First-principles data

With PBE, we obtain for YbNaSe2 (R-3m, No. 166) (-1% uniaxial strain along [1-100]) a minimum optical phonon frequency ω_min at the Γ point (imaginary modes negative) of 102.4 cm^-1.
With SevenNet-l3i5 (machine-learned potential), we obtain for BiPb2GaO6 (Fm-3m, No. 225) a minimum optical phonon frequency ω_min at the Γ point (imaginary modes negative) of -197.3 cm^-1.
Calculations on CsYAl8 (C2/m) with PET-OMAD-S (machine-learned potential) yield a minimum optical phonon frequency ω_min at the Γ point (imaginary modes negative) of 74.49 cm^-1.
With SevenNet-l3i5 (machine-learned potential), we obtain for AlGaIn2As4 (P-4m2, No. 115) a minimum optical phonon frequency ω_min at the Γ point (imaginary modes negative) of 50.99 cm^-1.
With MACE-MPA-0 (machine-learned potential), we obtain for NbHfSr2O6 (P4/mmm, No. 123) a minimum optical phonon frequency ω_min at the Γ point (imaginary modes negative) of -44.14 cm^-1.
With PET-OMAD-S (machine-learned potential), we obtain for AlMoN2 (P4/mmm, No. 123) a minimum optical phonon frequency ω_min at the Γ point (imaginary modes negative) of 144.0 cm^-1.
Calculations on ZnSiO3 (Imm2) (started as Imm2) with r2SCAN yield a minimum optical phonon frequency ω_min at the Γ point (imaginary modes negative) of 110.3 cm^-1, an average electronic part of the relative permittivity of 3.753 and a mean long-wavelength refractive index of 1.937. When ZnSiO3 (amorphous) is measured, the refractive index is 1.65 (at 589 nm).
Calculations on BeCdSSe (P3m1, No. 156) with PBE+D3(BJ) yield a minimum optical phonon frequency ω_min at the Γ point (imaginary modes negative) of 68.16 cm^-1.